model SiOCH: methylated a-SiO₂, 2.8 Si-CH₃ nm⁻², 1.4 OH nm⁻², reaction O-H* + SiH2(NEt2)2 → O-SiH2(NEt2)* + HNEt2 (SiH2(NEt2)2 = bis(diethylamino)silane) at a full inhibitor layer of (dimethylamino)trimethylsilane (bound by SiMe3(NMe2) + H* → SiC3H9* + C2H7N; 0.7 per nm²), in-plane cell area 1.45 nm²
functional: rev-vdW-DF2//r2SCAN+rVV10
remark: not checked against measurements; one patch of a glass that a learned potential made; the slab may have a lower form
reaction energy (from the separated reactants to the separated products): -0.32 eV

Rh(acac)2 adsorbed on Rh(111) precovered with 23.5 B per nm², 1.57 nm² cell, acac: acetylacetonate
functional: rev-vdW-DF2
remark: the surface itself rearranges; the layer rearranges into a higher form than its reference, and a lower one may exist; the layer has a lower arrangement that the search missed; the search may have missed a lower arrangement of the layer
longest C-O bond length within the adsorbate: 1.51 Å

gas-phase reaction InCpCl2 → InCl2 + Cp
functional: a collision-limit estimate on ωB97M(2)//PBE0-D3(BJ)
remark: not checked against measurements
log10 of an upper bound on the high-pressure rate constant in s⁻¹ (200 °C): -5.3
log10 of an upper bound on the high-pressure rate constant in s⁻¹ (300 °C): -0.9
log10 of an upper bound on the high-pressure rate constant in s⁻¹ (400 °C): 2.2

an isolated pair of neutral V and I atoms, lowest electronic state found, spin-unrestricted
functional: scalar-relativistic r2SCAN
expectation value of S² (0.3 Å apart): 1.00
expectation value of S² (0.35 Å apart): 1.02
expectation value of S² (0.4 Å apart): 2.00
expectation value of S² (0.45 Å apart): 2.01
expectation value of S² (0.5 Å apart): 2.01
expectation value of S² (0.6 Å apart): 2.02

gaseous Mo(EtCp)2H2, name: bis(ethylcyclopentadienyl)dihydridomolybdenum
functional: ωB97M-V without VV10//ωB97X-D3(BJ)
remark: not checked against measurements
mean static electronic polarizability: 27.9 Å³

gaseous Sc(MeCp)3
functional: PBE0-D3(BJ)
dipole moment: 0.82 D
HOMO energy: -5.19 eV
calculated HOMO-LUMO gap: 3.87 eV
zero-point energy: 881.1 kJ/mol
standard entropy at 298 K: 575 J/(mol K)
harmonic wavenumber of the strongest infrared band: 798 cm-1

amorphous In-Ga-Zn-O (In:Ga:Zn = 2:3:1), Ga atom (bonded to 5 O; 3.81 Å from the defect) at an O vacancy (charge 0; the missing O was bonded to 2 In and 1 Ga; nearest metals In at 2.2 Å, In at 2.3 Å, Ga at 2.9 Å, In at 3.0 Å and Zn at 3.4 Å)
functional: LAK on r2SCAN geometries
remark: such values missed their lab check; a learned potential made the glass; it may ionize in a larger cell
quadrupole coupling C_Q of ⁷¹Ga: 13.6 MHz

InGaZnO₄ (amorphous, low density, 5.24 g/cm³), Zn atom (bonded to 3 O; to 4 O without the defect; 1.85 Å from the defect) at an O vacancy (charge 0; the missing O was bonded to 2 In and 2 Zn; nearest metals In at 1.7 Å, Zn at 1.9 Å, In at 2.1 Å, Zn at 2.1 Å and Ga at 3.4 Å)
functional: DFT (r2SCAN)
remark: not checked against measurements; a learned potential made the glass; with the core hole its sign may differ
initial-state Zn 1s binding-energy shift (relative to its element's mean in the defect-free film): 0.87 eV
initial-state Zn 1s binding-energy shift (relative to the same atom without the defect): 0.72 eV

surface reaction SiH₄(a) → SiH₃(a) + H(a) on the Si termination of CoSi₂(111) in the presence of 16.1 preadsorbed Si atoms per nm², slab cell with a surface area of 1.12 nm²
functional: RPBE//rev-vdW-DF2
remark: not checked against measurements
reaction energy (each species adsorbed separately): -0.77 eV

additional copper atom in the amorphous MgSiO₃ matrix, cell average, taking the minimum-energy configuration from each cell
functional: DD-PBE0 on r2SCAN geometries
remark: not checked against measurements; a learned potential made the glass
transition level above valence band (+2/+1): 2.68 eV
transition level above valence band (+1/-1): 5.89 eV

In–W pair (neutral atoms, isolated), most stable electronic state found, plus sign indicates excess positive charge on the W side
functional: scalar-relativistic r2SCAN
dipole moment (2.6 Å apart): 0.29 D

gas-phase reaction Ru(tmm)(CO)2 + Si(OH)(NH2)3 → RuH(OSi(NH2)3)(tmm)(CO)2, second reactant: a molecular model of a silanol on nitride; surface modeled: silicon nitride; tmm: trimethylenemethane
functional: PW6B95-D3(BJ)//ωB97X-D3(BJ)
remark: not checked against measurements; the pair has a much lower bound form, so the molecule may stay on the site instead; the new group bends back onto the metal, which a surface may not allow; a species has a lower, rearranged form; a species is a high-lying triplet, not what would really form
reaction enthalpy at 298 K: 103.5 kJ/mol

hydroxylated monoclinic HfO2(-111), with 2.3 terminal OH and 2.3 bridging OH per nm², surface O atom (bonded to H and 2 Hf; 0.3 Å below the adsorbate-free surface's top heavy atom) beside intact adsorbed CO, coverage 0.76 per nm²
functional: r2SCAN ΔSCF on r2SCAN+rVV10 geometries
remark: its lab check passed, but had no case like this
core-level O 1s binding energy (from the vacuum level of the adsorbate-free surface, calibrated to one measured line): 536.35 eV
core-level O 1s binding-energy shift (relative to the substrate's own line): 1.15 eV
initial-state part of the O 1s shift (relative to the substrate's own line): 0.17 eV
final-state (screening) part of the O 1s shift (relative to the substrate's own line): 0.98 eV

Sb_W in the outermost atomic layer of W(110)
functional: BEEF-vdW on rescaled rev-vdW-DF2 geometries
remark: the same calculation in rev-vdW-DF2 missed its lab check on pure metals
substitution energy (Sb taken from gaseous SbH3 minus 3/2 H2, W returned to solid W): -2.70 eV
segregation energy (from the like site 4.4 Å deep, negative if this site is favored): -3.54 eV

Mg at the Σ13 (431)[1̄11] symmetric tilt grain boundary in bcc Mo, energetically preferred site, 1.01 nm² of boundary area per solute atom
functional: DFT (r2SCAN)
shortest Mg-Mo distance from the solute: 2.79 Å
Bader charge of the Mg solute: 1.56 e
Voronoi volume of the Mg solute: 18.7 Å³

nitrogen-containing SiO₂ on the (110) surface of silicon, Si atom (bonded to 4 O at 1.59 to 1.62 Å; 6.0 Å into the amorphous SiO2 from the interface) in a stack
functional: r2SCAN ΔSCF on HSE06 geometries
remark: atoms' shifts narrowly missed their lab check; one small model of the interface; the frozen core made Si's shifts 12% too large in test molecules; includes this model's interface dipole
core-level Si 2p binding-energy shift (relative to the mean line inside the Si): 3.96 eV

H-capped Si(100)-(2×1) dimer surface, one H per dimer atom, after F substitution of 5.1 H per square nanometre, reaction H(surface) + 1/2 F2(g) → F(surface) + 1/2 H2(g), 1.18 nm² slab cell
functional: rev-vdW-DF2//r2SCAN+rVV10
remark: r2SCAN+rVV10 missed its lab check on metals
mean reaction energy (from zero up to this coverage): -3.66 eV

the gas-phase reaction HiPr-amd → CH3CH(CH3)NHC(CH3)NCHCH3 + CH3, HiPr-amd: N,N'-diisopropylacetamidine
functional: a collision-limit estimate on CCSD(T)//PBE0-D3(BJ) with Lindemann falloff
remark: not checked against measurements
log10 of an upper bound on the rate constant in s⁻¹ (300 °C, in 100 Pa of N2): -9.7

Al substituting for Ti at the (113) twin boundary in C54 TiSi2, one solute atom per 0.72 nm², with a the shortest axis and c the longest
functional: DFT (r2SCAN)
remark: not checked against measurements; the fracture surfaces are metastable
Rice-Wang change in the work of separation per solute atom (negative if embrittling) (solute at its most stable site on either fracture surface): -0.98 eV
change in the work of separation per area (solute at its most stable site on either fracture surface): -0.22 J/m²
free-surface segregation energy from a substitutional site in bulk TiSi2 (negative if bound) (solute at its most stable site on either fracture surface): -2.37 eV

reaction Mo(HN(CH3)2)(N(CH3)2)(NH)* → Mo(N(CH3)2)(NH)* + HN(CH3)2* on Mo/N-terminated β-Mo2N(001)
functional: harmonic transition-state theory on r2SCAN+rVV10//rev-vdW-DF2
remark: the same calculation in rev-vdW-DF2 missed its lab check on barriers; the barrier may be too low, as DFT didn't follow the whole path
log10 of the forward rate constant in s⁻¹ (200 °C): 3.6
log10 of the forward rate constant in s⁻¹ (300 °C): 5.5
log10 of the forward rate constant in s⁻¹ (400 °C): 6.9
log10 of the backward rate constant in s⁻¹ (300 °C, per site at unit coverages): 2.8

HfO2/SiO2 on Si(001) (model 2), Hf atom (bonded to 7 O at 2.00 to 2.41 Å; 0.5 Å into the amorphous SiO2 from the SiO2/HfO2 interface nearest the channel's upper face) in a stack
functional: HSE06 ΔSCF
remark: atoms' shifts narrowly missed their lab check; one small model of the interface; a final state kept from drawing electrons into an empty level; the frozen core made Hf's shifts 21% too large in test molecules; includes this model's interface dipole
core-level Hf 4f binding-energy shift (relative to the mean line inside the amorphous HfO2): 1.09 eV

initially bare AlN(101̄0), after replacing 2.2 N per nm² by 3 Br each, 0.93 nm² slab cell
functional: r2SCAN+rVV10
mean Bader charge before the modification (surface Al bonded to 1 Br of the added atoms): 2.45 e
mean Bader charge after the modification (surface Al bonded to 1 Br of the added atoms): 2.47 e
mean length of the intact back bonds to N before the modification (surface Al bonded to 1 Br of the added atoms): 1.838 Å
mean length of the intact back bonds to N after the modification (surface Al bonded to 1 Br of the added atoms): 1.871 Å

hydroxylated monoclinic ZrO₂(1̄11) with 4.5 bridging OH nm⁻², reaction O-H* + Ru(EtCp)2 → O-Ru(EtCp)* + EtCpH (Ru(EtCp)2 = bis(ethylcyclopentadienyl)ruthenium) at a full inhibitor layer of aniline (bound by aniline + OH* → C6H6N* + H2O; 2.3 per nm²), less one molecule per cell,, in-plane cell area 1.33 nm²
functional: ωB97M-V//r2SCAN+rVV10
remark: not checked against measurements; an unconfirmed saddle
transition-state energy (relative to the separated reactants): 1.55 eV
activation barrier (from the adsorbed state): 2.92 eV
shift of the transition-state energy by the inhibitor (inhibited less uninhibited surface, each at its best site): 0.54 eV

one Zn atom on a perfect, vacancy-free 1H-MoTe₂ ML sheet (freestanding), activated state for permeation through the membrane
functional: r2SCAN+rVV10
distance from the sheet's mid-plane: 2.47 Å
Bader charge of Zn: 0.35 e
Hirshfeld moment of Zn: 0.09 μB
net spin moment: 0 μB
shortest Zn-Te distance: 2.42 Å
shortest Zn-Mo distance: 2.66 Å